Computed values

cubic Hg3BeS4 (P-43m) | DFT-r2SCAN | density 6.789 g/cm^3 | nearest-neighbor distance averaged over all atoms 2.302 Å | unit-cell parameter a 5.654 Å | mean nearest-neighbour (NN) distance of beryllium for a coordination number of 4 2.143 Å | mean nearest-neighbour (NN) distance of mercury for a coordination number of 4 2.567 Å